First-principles data

1. ordered Ba0.75Sr0.25SnO3 (Im-3m, #229): PBEsol enthalpy of mixing ΔH_mix from the Pm-3m end members BaSnO3 and SrSnO3 0.960 meV per atom
2. BaO9Sn3Sr2 (P-3m1, #164): LAK (remark: doubtful: it includes the strain energy of another functional's geometry) enthalpy of mixing ΔH_mix from the Pm-3m end members BaSnO3 and SrSnO3 2.121 meV per atom
3. ordered Ba0.25Sr0.75SnO3 (Im-3m, #229): rigid-ion Morse (force field) (remark: doubtful: the cell and its end members may not have kept one structure) enthalpy of mixing ΔH_mix from the Pm-3m end members BaSnO3 and SrSnO3 0.703 meV per atom